Simulation summary

According to r²SCAN, Cs$_2$Cu$_2$Cl$_2$IBr [Amm2] (ε_[001] = +4.5%, uniaxial) has an energy relative to the unstrained cell of 2.902 meV/atom and a uniaxial stress, positive in tension of 0.650 GPa.
According to PET-OMat-S+D3(BJ) (machine-learned potential), silicon phosphide [P$\bar{3}$m1] ((0001)-plane biaxial strain: -2%) has an energy relative to the unstrained cell of 9.611 meV/atom and a mean in-plane stress, positive in tension of -4.200 GPa.
According to Stillinger-Weber (force field), Zn$_2$Hg$_2$SeTe$_3$ [P3m1] ((10$\bar{1}$0)-plane biaxial strain: -1.6%) has an energy relative to the unstrained cell of 3.571 meV/atom and a mean in-plane stress, positive in tension of -1.209 GPa.
At the PBEsol level, Al$_2$PAs [Pmc2$_1$] (ε_[100] = +1%, uniaxial) shows an energy relative to the unstrained cell of 0.738 meV/atom and a uniaxial stress, positive in tension of 1.113 GPa.
At the PET-MAD-S 1.6 (machine-learned potential) level, silver aluminum sulfide [P3m1] (under biaxial strain of +3% in the (0001) plane, other dimensions fixed) shows an energy relative to the unstrained cell of 18.32 meV/atom and a mean in-plane stress, positive in tension of 4.987 GPa.
At the r²SCAN level, CdSiPBi [I2$_1$2$_1$2$_1$] (ε_[010] = +2.4%, uniaxial) shows an energy relative to the unstrained cell of 2.459 meV/atom and a uniaxial stress, positive in tension of 1.240 GPa.
At the r²SCAN+D3(BJ)-ATM level, InAl$_4$Sb$_5$ [I$\bar{4}$m2] ((001)-plane biaxial strain: -2.4%) shows an energy relative to the unstrained cell of 9.529 meV/atom and a mean in-plane stress, positive in tension of -2.168 GPa.
According to PET-OMat-S (machine-learned potential), Ga$_3$Al$_2$AsSb$_4$ [Imm2] (ε_[010] = +0.75%, uniaxial) has an energy relative to the unstrained cell of 0.379 meV/atom and a uniaxial stress, positive in tension of 0.562 GPa.
At the r²SCAN level, La$_4$S$_2$TeSeH$_4$ [C2/m] ((001)-plane biaxial strain: +0.8%) shows an energy relative to the unstrained cell of 1.266 meV/atom and a mean in-plane stress, positive in tension of 1.264 GPa.
At the LDA level, MgAlIn$_2$ [I$\bar{4}$m2] ((001)-plane biaxial strain: -3%) (remark: doubtful) shows an energy relative to the unstrained cell of 5.399 meV/atom.
At the MACE-MPA-0 (machine-learned potential) level, scandium niobate [C2/m] ((001)-plane biaxial strain: +0.8%) shows an energy relative to the unstrained cell of 1.690 meV/atom and a mean in-plane stress, positive in tension of 2.340 GPa.
According to r²SCAN, MgZnO$_2$ [P$\bar{6}$m2] (under biaxial strain of +3% in the (10$\bar{1}$0) plane, other dimensions fixed) has an energy relative to the unstrained cell of 18.58 meV/atom and a mean in-plane stress, positive in tension of 8.564 GPa.
According to PET-OMat-S (machine-learned potential), face-centered cubic platinum (ε_[001] = +2%, uniaxial) has an energy relative to the unstrained cell of 1.751 meV/atom and a uniaxial stress, positive in tension of 1.820 GPa.
At the r²SCAN level, Mg$_2$Zn$_2$S$_3$Se [Pm] (ε_[010] = +1.6%, uniaxial) shows an energy relative to the unstrained cell of 1.219 meV/atom and a uniaxial stress, positive in tension of 1.105 GPa.
According to MACE-MPA-0 (machine-learned potential), WAlO$_4$ [Cmmm] (under biaxial strain of +3.6% in the (010) plane, other dimensions fixed) (remark: doubtful: it relaxed to a cell whose proportions differ from the given one's by over 8%) has an energy relative to the unstrained cell of 38.57 meV/atom and a mean in-plane stress, positive in tension of 15.15 GPa.
At the SevenNet-0 (machine-learned potential) level, Ga2Al3O8 [C2/m] (+2% biaxial strain in the (010) plane) shows an energy relative to the unstrained cell of 7.453 meV/atom and a mean in-plane stress, positive in tension of 5.755 GPa.
At the PBEsol level, NaYO2 [P63/mmc] (+1% uniaxial strain along [11-20]) shows an energy relative to the unstrained cell of 0.869 meV/atom and a uniaxial stress, positive in tension of 1.999 GPa.
According to MACE-MPA-0 (machine-learned potential), Rh5Ni [P4/mmm] (-1% uniaxial strain along [001]) has an energy relative to the unstrained cell of 1.034 meV/atom and a uniaxial stress, positive in tension of -2.376 GPa.
At the PET-OMat-S (machine-learned potential) level, Zr$_8$LiPdAg$_2$ [I4/mmm] (sheared by +4.5% between the [100] and [001] axes) shows an energy relative to the unstrained cell of 7.026 meV/atom and a shear stress of 2.391 GPa.
According to SevenNet-0 (machine-learned potential), HfTiRu$_2$ [Fm$\bar{3}$m] (under biaxial strain of +2.4% in the (001) plane, other dimensions fixed) has an energy relative to the unstrained cell of 23.16 meV/atom and a mean in-plane stress, positive in tension of 9.225 GPa.
According to EAM (force field), PtAg$_3$ [Pm$\bar{3}$m] (ε_[111] = +1%, uniaxial) has an energy relative to the unstrained cell of 0.800 meV/atom and a uniaxial stress, positive in tension of 1.585 GPa.
According to AM05, chalcopyrite magnesium silicon phosphide [I$\bar{4}$2d] (ε_[110] = +1%, uniaxial) has an energy relative to the unstrained cell of 0.448 meV/atom and a uniaxial stress, positive in tension of 0.678 GPa.
At the PBEsol level, BaMg$_2$O$_3$ [Immm] ((010)-plane biaxial strain: -1.5%) shows an energy relative to the unstrained cell of 4.020 meV/atom and a mean in-plane stress, positive in tension of -3.285 GPa.
At the PBEsol level, ZnO [R3m] (+1.5% uniaxial strain along [0001]) shows an energy relative to the unstrained cell of 1.022 meV/atom and a uniaxial stress, positive in tension of 2.349 GPa.